1. amorphous InGaZnO4, O atom (bonded to 2 In and 2 Ga; 2.97 Å from the defect) at an O vacancy holding one H (charge -1; as H on metal; the missing O was bonded to 1 In, 1 Ga and 1 Zn; nearest metals Ga at 1.8 Å, Zn at 2.1 Å, In at 2.6 Å, Zn at 2.7 Å and Zn at 3.3 Å): HSE06 on r2SCAN geometries (remark: such values missed their lab check; a learned potential made the glass; it may ionize in a larger cell; metals trap two of the electrons, and in HSE06 such forms are almost never as stable as charge +1; includes a lasting rearrangement of the glass) electric quadrupole coupling constant C_Q of the O-17 nucleus 3.03 MHz
2. amorphous In-Ga mixed oxide with a molar In-to-Ga ratio of 1:1, O atom (bonded to 2 In and 1 Ga at 1.86 to 2.24 Å), undefected host, quenched structure no. 3: HSE06 on r2SCAN geometries (remark: such values missed their lab check; a learned potential made the glass) electric quadrupole coupling constant C_Q of the O-17 nucleus 5.83 MHz